Task: estimate the r2SCAN result for Zr2IrGa2 (space group P4/mbm).
Answer: magnitude of the Ga quadrupole coupling constant 9.83 MHz and frequency of the uppermost Ga NQR line 4.92 MHz

Q: What does r2SCAN give for BaIn₃Sn (space group Cmcm, orthorhombic)?
A: The partial DOS of Ba 5d states at EF per eV and Ba atom is 0.20, the partial DOS of In 5s states at EF per eV and In atom is 0.079, the partial DOS of In 5p states at EF per eV and In atom is 0.21, the partial DOS of Sn 5s states at EF per eV and Sn atom is 0.051 and the partial DOS of Sn 5p states at EF per eV and Sn atom is 0.16.

Q: What does r²SCAN+rVV10 give for C₁₄H₃₄B₁₈CoOS₄ (space group P1, triclinic)?
A: The compression modulus is 13 GPa.

Task: estimate the r²SCAN shifted to the HSE06 gap result for clinopyroxene zinc metasilicate.
Answer: static refractive index n(0) 1.69, high-frequency dielectric constant 2.86, refractive index at 589 nm 1.71, Δn(λ → ∞) 0.040, Δn(589 nm) 0.042 and Vd 67
Experiment gives ZnSiO3 (amorphous) a refractive index of 1.65 (at 589 nm).

Task: estimate the r²SCAN shifted to the HSE06 gap result for AgPdTi₂F₁₁ (space group C2/m, monoclinic).
Answer: photon energy at which the direct absorption coefficient reaches 1 μm⁻¹ 2.89 eV, computed excess of the optical onset over the energy gap 0.01 eV, photon energy at which the direct absorption coefficient reaches 10 μm⁻¹ 4.21 eV, α_direct at λ = 589 nm 0.00 per μm and theoretical maximum power conversion efficiency of a 0.5 μm thick solar cell from direct absorption 4.4 %

Task: estimate the r2SCAN result for Pt₈AuB₅ (space group C2/m, monoclinic).
Answer: minimum Pt–B interatomic distance 2.10 angstrom and minimum Pt–Au interatomic distance 2.76 angstrom

Q: What does r2SCAN give for BaSr(O₂)₂ (space group C2/m, monoclinic)?
A: The density of states effective mass for electrons is 2.6 mₑ, the 300 K effective density of conduction-band states NC is 1.1e+20 cm⁻³, the gap to the next-higher conduction band is 0.68 eV, the hole effective mass mh* is 3.1 mₑ, the DOS effective mass m*_DOS (holes) is 7.5 mₑ and the effective DOS Nv (T = 300 K) is 5.2e+20 cm⁻³.

Task: estimate the r2SCAN result for NiTeS (space group Pmn21).
Answer: nickel 3d occupation number per atom 8.7, DOS-weighted average of E − E_VBM over occupied Ni 3d states -2.81 eV, tellurium 5s occupation number per atom 1.9, DOS-weighted average of E − E_VBM over occupied Te 5s states -12.17 eV, tellurium 5p occupation number per atom 4.1 and DOS-weighted average of E − E_VBM over occupied Te 5p states -4.21 eV

Q: What does r2SCAN give for La₂Mg₁₆Rh (space group R3m, rhombohedral)?
A: The minimum Mg–Rh interatomic distance is 2.82 angstrom, the shortest Mg–Mg distance is 2.87 angstrom, the minimum La–Rh interatomic distance is 2.98 angstrom and the minimum La–Mg interatomic distance is 3.56 angstrom.

Task: estimate the r2SCAN result for AgSeF6 (space group Fm-3m).
Answer: L* (CIELAB colour) 72, color coordinate a* 30, CIELAB b* (+ yellow, − blue) 113 and colour coordinate C* (CIELAB) 117

Q: What does r2SCAN give for ScPd₂Al₃ (space group P6/mmm, hexagonal)?
A: The ε2^inter(0.5 eV) is 75, the ε2^inter(0.75 eV) is 34, the ε2^inter(1 eV) is 23, the ε2^inter(1.25 eV) is 13, the ε2^inter(1.5 eV) is 11 and the ε2^inter(2 eV) is 11.

Q: What does r2SCAN give for ZrTaNb₂ (space group P4/mmm, tetragonal)?
A: The density of states at the Fermi energy including spin-orbit interaction is 1.55 per eV per atom and the atomisation energy per atom including spin-orbit effects is 6.38 eV/atom.

Task: estimate the r2SCAN result for Pr₂Pd₂Pb (space group P4/mbm, tetragonal).
Answer: unscreened free-carrier plasma energy ħω_p 3.76 eV, lowest unscreened intraband plasma energy over electric-field directions 3.29 eV, lowest plasmon energy 10.36 eV, solar-weighted absorptance of an optically thick sample 44 %, visible light transmission (VLT) through a 10 nm film 28 % and spectral width of the hyperbolic regime 0.00 eV

Task: estimate the r²SCAN+U result for KPuV2O8 (space group C2/m).
Answer: minimum V–O interatomic distance 1.61 angstrom, minimum Pu–O interatomic distance 2.12 angstrom and minimum K–O interatomic distance 2.83 angstrom

Task: estimate the r2SCAN result for RbSO4F (space group P-1).
Answer: 45 component of the elastic stiffness tensor in Voigt notation 0.7 GPa, 46 component of the elastic stiffness tensor in Voigt notation 1.3 GPa and 56 component of the elastic stiffness tensor in Voigt notation -1.1 GPa

Task: estimate the r2SCAN result for Zr5Sb4 (space group P63/mcm).
Answer: average volume per atom 22.2 Å³/atom